PBEsol run on monoclinic CdZn2STe2 (Cm, #8), point defect V_Te⁰ (next to 2 Cd and 2 Zn), 36-atom supercell, referenced to the pure elements finished: formation energy = 2.11 eV